Simulation summary

Calculations on BaY2F8 (I222) with r²SCAN yield a calculated density of 5.16 g cm⁻³, a formation energy with respect to competing phases of 53 meV atom⁻¹ and an E<sub>coh</sub> of 5.95 eV/atom. In experiments on BaY2F8 (monoclinic, C2/m), the density is 4.97 g/cm³ (single crystal).
Calculations on Bi<sub>2</sub>Sn<sub>2</sub>Te<sub>2</sub>S<sub>3</sub> (P-3m1, no. 164) with r2SCAN+rVV10 yield a calculated density of 6.53 g cm⁻³, a formation energy with respect to competing phases of 45 meV atom⁻¹ and an E<sub>coh</sub> of 3.29 eV/atom.
With r²SCAN, we obtain for YCdIn (P-3m1, no. 164) a calculated density of 6.94 g cm⁻³, a formation energy with respect to competing phases of 45 meV atom⁻¹ and a DOS at E<sub>F</sub> of 0.19 per eV per atom.
Calculations on Dy<sub>4</sub>CoAl (F-43m, no. 216) with r²SCAN yield a calculated density of 8.45 g cm⁻³, a formation energy with respect to competing phases of -1 meV atom⁻¹ and a DOS at E<sub>F</sub> of 0.56 per eV per atom.
Calculations on BaSrTi<sub>2</sub>O<sub>6</sub> (P4/mmm, no. 123) with r2SCAN+U yield a calculated density of 5.60 g cm⁻³ and a formation energy with respect to competing phases of 3 meV atom⁻¹.
With r²SCAN, we obtain for LuCrO3 (Pnma) a calculated density of 8.57 g cm⁻³, a formation energy with respect to competing phases of -34 meV atom⁻¹ and an E<sub>coh</sub> of 6.42 eV/atom.
Calculations on MgCdZn2Te4 (I-42m) with r2SCAN+rVV10 yield a calculated density of 5.22 g cm⁻³, a formation energy with respect to competing phases of 17 meV atom⁻¹ and an E<sub>coh</sub> of 2.70 eV/atom.
Calculations on Ti<sub>2</sub>ZnGa (P4/mmm, no. 123) with r²SCAN yield a calculated density of 6.17 g cm⁻³, a formation energy with respect to competing phases of 11 meV atom⁻¹, an E<sub>coh</sub> of 3.84 eV/atom and a DOS at E<sub>F</sub> of 0.29 per eV per atom.
Calculations on ZnV3O8 (Iba2) with r2SCAN+U yield a calculated density of 3.89 g cm⁻³ and a formation energy with respect to competing phases of -1 meV atom⁻¹.
Calculations on SbTe (P-3m1, no. 164) with r2SCAN+rVV10 yield a calculated density of 6.39 g cm⁻³, a formation energy with respect to competing phases of 2 meV atom⁻¹, an E<sub>coh</sub> of 2.76 eV/atom and a DOS at E<sub>F</sub> of 0.02 per eV per atom.
Calculations on Pb<sub>3</sub>Fe<sub>2</sub>F<sub>12</sub> (P-1, no. 2) with r2SCAN+U yield a calculated density of 6.66 g cm⁻³ and a formation energy with respect to competing phases of -5 meV atom⁻¹.
With r²SCAN, we obtain for ThP<sub>2</sub> (Pnma, no. 62) a calculated density of 7.39 g cm⁻³, a formation energy with respect to competing phases of 29 meV atom⁻¹, an E<sub>coh</sub> of 5.48 eV/atom and a DOS at E<sub>F</sub> of 0.11 per eV per atom.
Calculations on NaAgGa<sub>2</sub>O<sub>4</sub> (I-4, no. 82) with r²SCAN yield a calculated density of 5.24 g cm⁻³, a formation energy with respect to competing phases of 49 meV atom⁻¹ and an E<sub>coh</sub> of 4.32 eV/atom.
With r²SCAN, we obtain for Ti<sub>3</sub>Sn<sub>7</sub>O<sub>20</sub> (Cmmm, no. 65) a calculated density of 6.18 g cm⁻³, a formation energy with respect to competing phases of 30 meV atom⁻¹ and an E<sub>coh</sub> of 5.40 eV/atom.
Calculations on SrAl<sub>4</sub>O<sub>7</sub> (C2/c, no. 15) with r²SCAN yield a calculated density of 3.25 g cm⁻³, a formation energy with respect to competing phases of 13 meV atom⁻¹ and an E<sub>coh</sub> of 6.32 eV/atom. When SrAl4O7 (β, orthorhombic, Cmme) is measured, the density is 4.84 g/cm³ (single crystal, X-ray density, phase prepared at high pressure).
With r²SCAN, we obtain for Cu<sub>2</sub>InBS<sub>4</sub> (I-42m, no. 121) a calculated density of 4.58 g cm⁻³, a formation energy with respect to competing phases of 20 meV atom⁻¹ and an E<sub>coh</sub> of 4.05 eV/atom.
With r²SCAN, we obtain for Y<sub>2</sub>O<sub>2</sub>(CN<sub>2</sub>) (P6<sub>3</sub>/mmc, no. 194) a calculated density of 4.26 g cm⁻³, a formation energy with respect to competing phases of -65 meV atom⁻¹ and an E<sub>coh</sub> of 6.84 eV/atom.
With r²SCAN, we obtain for monoclinic SrBiO<sub>3</sub> a calculated density of 7.38 g cm⁻³, a formation energy with respect to competing phases of -4 meV atom⁻¹ and an E<sub>coh</sub> of 4.49 eV/atom.
With r2SCAN+rVV10, we obtain for Na<sub>3</sub>Ca<sub>3</sub>AlAs<sub>4</sub> (P6<sub>3</sub>mc, no. 186) a calculated density of 3.15 g cm⁻³, a formation energy with respect to competing phases of -33 meV atom⁻¹ and an E<sub>coh</sub> of 3.41 eV/atom.
With r²SCAN, we obtain for Sr<sub>2</sub>FeO<sub>4</sub> (I4/mmm, no. 139) a calculated density of 5.37 g cm⁻³, a formation energy with respect to competing phases of -22 meV atom⁻¹, an E<sub>coh</sub> of 5.33 eV/atom and a DOS at E<sub>F</sub> of 0.11 per eV per atom.
With rev-vdW-DF2, we obtain for P<sub>2</sub>Cl<sub>4</sub> (P2<sub>1</sub>/c, no. 14) a calculated density of 2.10 g cm⁻³ and a formation energy with respect to competing phases of 36 meV atom⁻¹.
Calculations on Cr<sub>2</sub>TiS<sub>4</sub> (C2/m, no. 12) with r²SCAN yield a calculated density of 3.79 g cm⁻³, a formation energy with respect to competing phases of 10 meV atom⁻¹, an E<sub>coh</sub> of 4.58 eV/atom and a DOS at E<sub>F</sub> of 0.17 per eV per atom.
Calculations on YTaSi (P4/nmm, no. 129) with r²SCAN yield a calculated density of 7.96 g cm⁻³, a formation energy with respect to competing phases of -12 meV atom⁻¹, an E<sub>coh</sub> of 6.26 eV/atom and a DOS at E<sub>F</sub> of 0.33 per eV per atom.
With r²SCAN, we obtain for Y<sub>2</sub>Ir<sub>2</sub>Ge (Immm, no. 71) a calculated density of 10.53 g cm⁻³, a formation energy with respect to competing phases of 38 meV atom⁻¹, an E<sub>coh</sub> of 6.19 eV/atom and a DOS at E<sub>F</sub> of 0.60 per eV per atom.
Calculations on Cu<sub>3</sub>ZnV<sub>4</sub>O<sub>14</sub> (P1, no. 1) with r2SCAN+U yield a calculated density of 3.87 g cm⁻³ and a formation energy with respect to competing phases of 1 meV atom⁻¹.
With r²SCAN, we obtain for Sc<sub>2</sub>GeSb (R-3m, no. 166) a calculated density of 5.10 g cm⁻³, an E<sub>coh</sub> of 4.47 eV/atom and a DOS at E<sub>F</sub> of 0.533 per eV per atom.
With r²SCAN, we obtain for Cs<sub>2</sub>MoCl<sub>6</sub> (I4/mmm, no. 139) a calculated density of 3.41 g cm⁻³, a formation energy with respect to competing phases of -56 meV atom⁻¹ and an E<sub>coh</sub> of 3.41 eV/atom.
Calculations on Na<sub>2</sub>AlBO<sub>4</sub> (I-4, no. 82) with r²SCAN yield a calculated density of 2.98 g cm⁻³, a formation energy with respect to competing phases of 49 meV atom⁻¹ and an E<sub>coh</sub> of 5.49 eV/atom.
Calculations on orthorhombic NdCo2Ga5 (Immm, No. 71) with r²SCAN yield a calculated density of 7.70 g cm⁻³, a formation energy with respect to competing phases of 40 meV atom⁻¹ and a DOS at E<sub>F</sub> of 0.49 per eV per atom.
With r2SCAN+rVV10, we obtain for CsGa<sub>2</sub> (P2<sub>1</sub>/m, no. 11) a calculated density of 4.96 g cm⁻³, a formation energy with respect to competing phases of 103 meV atom⁻¹, an E<sub>coh</sub> of 2.42 eV/atom and a DOS at E<sub>F</sub> of 0.33 per eV per atom.
Calculations on Ca<sub>2</sub>NiSi (R3m, no. 160) with r²SCAN yield a calculated density of 2.63 g cm⁻³, a formation energy with respect to competing phases of 17 meV atom⁻¹, an E<sub>coh</sub> of 3.84 eV/atom and a DOS at E<sub>F</sub> of 0.60 per eV per atom.
With r²SCAN, we obtain for Zn2Si2As3P (C2) a calculated density of 4.42 g cm⁻³, a formation energy with respect to competing phases of 4 meV atom⁻¹ and an E<sub>coh</sub> of 3.34 eV/atom.